We ran r2SCAN on orthorhombic KDyTi$_{2}$O$_{6}$ (Pmc2$_{1}$) and found that its heat of formation is -3.33 eV per atom.
When rhombohedral NaInS$_{2}$ (R$\bar{3}$m) is calculated with r2SCAN, the electronic part of the relative permittivity at the r²SCAN level is 5.34.
We ran PBE on orthorhombic YGa (Cmcm) and found that its mass density is 5.46 g cm⁻³, its signed distance to the hull of all other phases (positive above) is -49 meV/atom, its cohesive energy (E$_{coh}$) is 4.08 eV per atom and its D(E$_{F}$) is 0.94 per eV per atom.
We ran r2SCAN, of the electrons alone, at long wavelengths on Ca(SCN)2 (C2/c) and found that its birefringence is 0.344 and its refractive index n is 1.897.
We ran G₀W₀@r2SCAN, before the exciton on monoclinic Ba$_{2}$AgF$_{7}$ (C2/m) and found that its calculated G0W0 band gap without excitonic effects is 4.19 eV.
We ran PBEsol, Reuss's bound at 300 K on tetragonal Y$_{2}$PdAg$_{2}$ (I4/mmm) and found that its PBEsol Reuss bulk modulus K$_{R}$ at 300 K is 88 GPa.
We ran r2SCAN on cubic KBaBi$_{2}$O$_{6}$ (Fm$\bar{3}$m) and found that its RMS Fermi velocity v$_{F}$,rms is 11.46 10⁵ m/s.
When orthorhombic GaAlN$_{2}$ (Pmn2$_{1}$) is calculated with a calculation of effective masses (r2SCAN on HSE06's structure, without spin-orbit coupling), the average effective mass of holes with the r²SCAN functional is 0.87 m₀, the conduction-band density of states effective mass is 0.25 m₀, the effective electron mass m$_{n}$* in the direction of lowest mass is 0.25 m₀, the electron effective mass in the heaviest direction is 0.27 m₀, the splitting between the lowest and next conduction bands at the conduction band minimum is 0.46 eV and the hole density-of-states effective mass is 1.71 m₀.
We ran r2SCAN+rVV10 with independent particles and HSE06's gap, at 589 nm on monoclinic RbBrCl$_{4}$ (C2/m) and found that its refractive-index anisotropy Δn at 589 nm (when below the direct energy gap) is 0.776 and its index of refraction at λ = 589 nm (if hν is below the direct bandgap) is 2.02.
We ran r2SCAN+rVV10 on triclinic Pb$_{5}$Bi$_{2}$O$_{4}$F$_{8}$ (P$\bar{1}$) and found that its net magnetic moment μ is 0.00 Bohr magnetons per atom.
We ran r2SCAN on cubic Sc$_{2}$RuPd (Fm$\bar{3}$m) and found that its heat of formation is -0.80 eV per atom.
We ran r2SCAN+rVV10 on tetragonal Th$_{2}$Pd$_{2}$S (I4/mmm) and found that its net magnetic moment μ is 0.00 Bohr magnetons per atom.
When orthorhombic CaPbTi$_{2}$O$_{6}$ (Pmn2$_{1}$) is calculated with r2SCAN+rVV10, the net magnetic moment μ is 0.00 Bohr magnetons per atom.
When Rh2MnGa (Fm-3m) is calculated with r2SCAN, the maximum local magnetic moment is 3.86 Bohr magnetons, the spontaneous magnetization is 0.00 T, the absolute value of the spin polarization at E$_{F}$ is 0.0 % and the lowest energy among non-FM spin configurations, referenced to FM is -31 meV per magnetic atom.
When monoclinic KLiWO$_{4}$ (potassium lithium tungstate) (Cc) is calculated with r2SCAN, the net magnetic moment μ is 0.00 Bohr magnetons per atom.
We ran r2SCAN+rVV10 with independent particles and r2SCAN+rVV10's gap, where absorption reaches 1 per μm on orthorhombic AgBaLuSe$_{3}$ (Cmcm) (remark: by direct transitions alone, 0.50 eV above the indirect gap) and found that its threshold energy hν for an absorption coefficient of 1 per micron is 2.08 eV.